Computed values

crystal & space group & theory & remark & ΔE$_f$ [eV atom⁻¹] \\
\hline
tetragonal MnWAl$_2$ & P4/mmm, No. 123 & PET-OMat-S (machine-learned potential) & - & -0.06 \\
monoclinic ordered Sc$_{0.5}$In$_{0.25}$Al$_{0.25}$N & Cm, No. 8 & r2SCAN+D3(BJ) & doubtful: it includes the strain energy of another functional's geometry & -1.40 \\
hexagonal SnMgSe$_2$ & P-6m2, No. 187 & rVV10 & - & -0.63 \\
monoclinic Ba$_2$VOF$_6$ & Cc, No. 9 & PBE+U & - & -3.72 \\
monoclinic Au$_2$SiS$_3$ & Cc, No. 9 & DFT-PBE & - & -0.33 \\
monoclinic AlLuTa$_2$O$_8$ & P2, No. 3 & DFT (r2SCAN) & - & -3.34 \\
VWSe2Te2 & P-6m2 & DFT-PBE & doubtful: it includes the strain energy of another functional's geometry & -0.33 \\
monoclinic CoNi$_2$Al$_3$ & P2$_1$/m, No. 11 & PET-OMat-S (machine-learned potential) & - & -0.63 \\
Ni4Si3Ge & Pm & DFT-PBEsol & - & -0.53 \\
cubic VFe$_2$Al & Fm-3m, No. 225 & DFT-PBEsol & - & -0.48 \\
monoclinic ordered Sn$_{0.5}$Si$_{0.5}$O$_2$ & Cc, No. 9 & DFT (r2SCAN) & doubtful: it includes the strain energy of another functional's geometry & -2.21 \\
tetragonal Cu$_2$ZnO$_4$ & I4$_1$/amd, No. 141 & revPBE+D3(BJ) & - & -0.54 \\